Calculated properties

According to PBEsol, a neutral Cd-on-S antisite (site 1 of 4) in Cd4SnS4Se [R3m] (30-atom cell, from the pure elements) (remark: doubtful: it relaxed to a cell whose proportions differ from the given one's by over 8%) has a formation energy E$_{f}$ of 2.85 eV.

At the rev-vdW-DF2 level, a neutral tellurium vacancy (site 1 of 4) in W$_{2}$MoSe$_{2}$Te$_{4}$ [P3m1] (36-atom supercell, referenced to the pure elements) shows a formation energy E$_{f}$ of 2.50 eV.

At the SevenNet-0 (machine-learned potential) level, a neutral Ag vacancy in Sc2Zr2Ag [I4/mmm] (25-atom cell, from the pure elements) shows a formation energy E$_{f}$ of 1.34 eV.

According to PBEsol, neutral tin on the indium site (site 6 of 6) in Ag$_{2}$In$_{6}$Sn [Cm] (27-atom supercell, referenced to the pure elements) has a formation energy E$_{f}$ of 0.00 eV.

According to PBEsol, a neutral platinum vacancy (site 1 of 5) in Mg$_{4}$Pt$_{5}$Sn$_{6}$ [Cm] (45-atom supercell, referenced to the pure elements) has a formation energy E$_{f}$ of 2.09 eV.

At the r2SCAN level, a neutral ruthenium vacancy in Sr$_{2}$TiRuO$_{6}$ [Fm$\bar{3}$m] (40-atom supercell, referenced to the pure elements) shows a formation energy E$_{f}$ of 5.56 eV.

According to PBEsol, neutral interstitial iodine in ScPbIO$_{6}$ [P312] (27-atom supercell, referenced to the pure elements) (remark: doubtful: two programs disagree under PBEsol) has a formation energy E$_{f}$ of 2.86 eV.

At the r2SCAN level, a neutral Rh vacancy (site 3 of 3) in V3Rh5 [Amm2] (32-atom cell, Rh-rich) shows a formation energy E$_{f}$ of 2.82 eV.

At the HSE06 level, a neutral tungsten vacancy in W$_{2}$MoCrN$_{4}$ [P$\bar{6}$m2] (32-atom supercell, referenced to the pure elements) (remark: doubtful: it includes the strain energy of another functional's geometry) shows a formation energy E$_{f}$ of -0.16 eV.

According to r2SCAN, a neutral strontium vacancy (next to 4 As, 2 P and 8 Pd) in Sr$_{2}$Pd$_{3}$AsP$_{2}$ [Immm] (32-atom supercell, referenced to the pure elements) has a formation energy E$_{f}$ of 4.11 eV.

At the PET-OMAD-S (machine-learned potential) level, a neutral Te vacancy (site 1 of 2) in La4AsTe3 [R-3m] (32-atom cell, from the pure elements) shows a formation energy E$_{f}$ of 2.86 eV.

At the SCAN level, a neutral Be vacancy in BeCdSn2As4 [I-42m] (32-atom cell, from the pure elements) (remark: doubtful: it includes the strain energy of another functional's geometry) shows a formation energy E$_{f}$ of 2.20 eV.

At the HSE06 level, a neutral yttrium vacancy (site 4 of 4) in yttrium aluminium monoclinic (Y$_{4}$Al$_{2}$O$_{9}$) (60-atom supercell, referenced to the pure elements) shows a formation energy E$_{f}$ of 15.18 eV.

According to HSE06, a neutral gallium vacancy (site 1 of 3) in Ca$_{2}$Pt$_{3}$CuGa$_{4}$ [P$\bar{4}$m2] (30-atom supercell, referenced to the pure elements) (remark: doubtful: it includes the strain energy of another functional's geometry) has a formation energy E$_{f}$ of 1.72 eV.

According to HSE06, a neutral In-on-As antisite in InAuAs2 [C2/m] (36-atom cell, from the pure elements) (remark: doubtful: it includes the strain energy of another functional's geometry) has a formation energy E$_{f}$ of 0.59 eV.

At the r2SCAN level, neutral indium on the aluminum site in In$_{2}$GaAlP$_{4}$ [Pc] (32-atom supercell, referenced to the pure elements) shows a formation energy E$_{f}$ of 0.65 eV.

At the PBEsol level, a neutral Al vacancy in TiAl3 [P63/mmc] (48-atom cell, Al-rich) shows a formation energy E$_{f}$ of 1.30 eV.

According to PET-OMAD-S (machine-learned potential), a neutral zinc vacancy (site 4 of 5) in Sr$_{2}$Zn$_{7}$Al [P$\bar{4}$m2] (30-atom supercell, referenced to the pure elements) has a formation energy E$_{f}$ of 1.01 eV.

At the r²SCAN+rVV10 level, neutral interstitial rubidium in RbKAlF$_{5}$ [Pmmm] (32-atom supercell, referenced to the pure elements) (remark: doubtful) shows a formation energy E$_{f}$ of 1.11 eV.

According to PBEsol+D3(BJ), a neutral gallium vacancy (site 6 of 6) in Ga$_{6}$PAs$_{2}$Sb$_{3}$ [P1] (24-atom supercell, referenced to the pure elements) (remark: doubtful: it includes the strain energy of another functional's geometry) has a formation energy E$_{f}$ of 2.57 eV.

According to PBEsol, a neutral lanthanum vacancy (next to 2 Sb and 4 Se) in La$_{2}$SbSe [P4/mmm] (32-atom supercell, referenced to the pure elements) has a formation energy E$_{f}$ of 2.99 eV.

According to rev-vdW-DF2, neutral silicon on the germanium site (site 2 of 2) in Ge$_{2}$Si$_{3}$C$_{3}$ [Pm] (32-atom supercell, referenced to the pure elements) (remark: doubtful: it includes the strain energy of another functional's geometry) has a formation energy E$_{f}$ of -0.33 eV.

At the r²SCAN+D3(BJ)-ATM level, a neutral Se vacancy (3-fold site) in Te3Se4 [C2/m] (35-atom cell, Te-rich) (remark: doubtful: it includes the strain energy of another functional's geometry) shows a formation energy E$_{f}$ of 0.42 eV.

At the PBEsol level, a neutral Ti-on-Zr antisite (site 2 of 2) in Zr2Ti3NbN6 [Pmm2] (48-atom cell, from the pure elements) shows a formation energy E$_{f}$ of -0.13 eV.